[PBEsol] monoclinic gallium sesquioxide, (100) slab, film thickness 11.9 Å: VBM depth below vacuum = 7.07 eV
[PBEsol] WGeSi (I4mm): cell volume per atom = 14.1 Å3/atom
[r2SCAN+SOC] Co3GeNiSi3 (R3, No. 146): DOS within ~0.4 eV of E_F = 0.339 states/eV per atom
[r2SCAN+D3(BJ)] ordered In0.25Ga0.75Te0.5Se0.5 (P3m1, No. 156), As at the Se position (As_Se) (next to 3 Ga), 1-in-8 replacement (remark: doubtful): total magnetic moment per cell = 0.223 μB, max. atomic spin moment m_s = 0.033 μB
[PET-OMat-S (machine-learned potential)] Pt4S3Se5 (P3m1), I substituting for S (site 1 of 3), 1 in 9 (remark: doubtful: it includes the strain energy of another functional's geometry): substitution energy E_sub = 0.67 eV
[SevenNet-l3i5 (machine-learned potential)] dilithium oxide (Li2O) (Fm-3m, No. 225): formation energy per atom = -1.82 eV atom⁻¹ [experiment: formation enthalpy -143.32 kcal/mol]
[PBE+SOC] B2 AgSc, (110) slab, film thickness 7.2 Å: DOS within ~0.2 eV of E_F = 1.180 states/eV per atom
[r²SCAN] Ti4CN3 (P4/mmm), (110) surface, 10.6 Å film: DOS within ~0.2 eV of E_F = 0.422 states/eV per atom
[PBEsol] ZrTiN2 (C2/m), (010) surface, 9.3 Å film: computed energy gap = 0.00 eV
[optB86b-vdW] WHfO4 (Pmmm), (100) surface, 7.6 Å film: DOS within ~0.2 eV of E_F = 0.275 states/eV per atom
[SevenNet-0 (machine-learned potential)] Hf2Nb2Mo2C5 (hafnium niobium molybdenum carbide) (Cm, No. 8): bulk elastic modulus = 233 GPa
[PBEsol] AlIn3N4 (Pm-3m) (remark: doubtful: the cell and its end members may not have kept one structure): mixing enthalpy with respect to Fm-3m AlN and Fm-3m InN = 175.9 meV per atom
[PBEsol] AgGaTe2 (I-42d), (110) surface, 11.1 Å film: mean NN distance = 2.628 Å, geometric slab thickness excluding atomic radii = 10.08 Å, minimum interatomic distance = 2.522 Å
[PBEsol+D3(BJ)] Mg3ZnO4 (C2/m), (010) surface, 7.5 Å film (remark: doubtful: it includes the strain energy of another functional's geometry): surface energy γ = 2.88 J/m²
[optB88-vdW] TiPdGe (titanium palladium germanide) (P-62m, No. 189): DOS within ~0.2 eV of E_F = 0.559 states/eV per atom
[LDA] CNNaO (R3m, No. 160): lattice parameter along the a axis = 3.471 Å, c = 14.96 Å [experiment: a = 3.576, c = 15.1 Å]
[PBEsol] Sr3Zn4Sb4 (strontium zinc antimonide) (C2/m, No. 12), neutral Sr vacancy (V_Sr) (17-fold site), 33-atom supercell: average outward relaxation of the first-neighbor shell around the defect = -0.058 Å, greatest distance moved by any host atom = 0.277 Å
[rev-vdW-DF2] SnPtSe4 (tin platinum selenide) (C2/m, No. 12), two-dimensional crystal, 1 layer thick: VBM depth below vacuum = 5.63 eV
[BLYP] C3NbSi2 (P3m1, No. 156), neutral antisite Si on the Nb sublattice (Si_Nb), pure-element reservoirs, 24-atom supercell: formation enthalpy = -0.01 eV
[PBEsol+D3(BJ)] Al3Ga3N5P (P3m1, No. 156): DOS within ~0.4 eV of E_F = 0.057 states/eV per atom
[PBE] Sn3SiGe4 (P3m1), neutral Sn interstitial, 32-atom cell: DOS within ~0.4 eV of E_F = 0.245 states/eV per atom
[rev-vdW-DF2] PdBr2 (R-3m), sheet, 2 layers: computed energy gap = 0.00 eV
[LDA (VWN)] ordered Bi2Se1.5Te1.5 (P2/m, No. 10), two-dimensional crystal, 2 monolayers: computed direct band gap = 0.509 eV
[PET-MAD-S 1.6 (machine-learned potential)] CuAg3Br4 (P-43m): isotropic shear modulus μ (Hill approximation) = 3.45 GPa, isotropic Young's modulus in the Voigt–Reuss–Hill (VRH) scheme = 10.01 GPa, maximum phonon frequency at Γ (simulation cell) = 154.5 cm-1, mixing enthalpy with respect to F-43m AgBr and F-43m CuBr = 0.244 meV per atom, Poisson's ratio from the Hill-averaged bulk and shear moduli = 0.453, aggregate compressional wave velocity V_P = 2.771 km/s
[PBE] Ni3Al4 (C2/m): DOS within ~0.2 eV of E_F = 0.496 states/eV per atom
[PBE] beta-lithium orthophosphate, Sn at the P position (Sn_P), 1-in-4 replacement: total magnetic moment per cell = 0.999 μB, max. atomic spin moment m_s = 0.130 μB
[LDA] wurtzite aluminum monophosphide (P6_3mc, No. 186), (10-10) slab, film thickness 16.7 Å: CBM depth below vacuum = 4.06 eV
[HSE06@PBE] ordered Mg0.5Zn0.5S0.5Se0.5 (P3m1, No. 156), (11-20) slab, film thickness 12.1 Å: computed energy gap = 3.30 eV
[LDA] HfTaTe4 (hafnium tantalum telluride) (P2/m, No. 10): DOS within ~0.2 eV of E_F = 0.502 states/eV per atom
[PBE+D3(BJ)] intermetallic SrAu5 (P6/mmm, No. 191): DOS within ~0.4 eV of E_F = 0.350 states/eV per atom
[PET-OMat-S (machine-learned potential)] PdSeTe (C2/m, No. 12), (010) slab, film thickness 7.9 Å: surface energy γ = 0.64 J/m²
[optB88-vdW] InGaAlP3 (indium gallium aluminum phosphide) (Imm2, No. 44), (010) slab, film thickness 6.0 Å: VBM depth below vacuum = 5.42 eV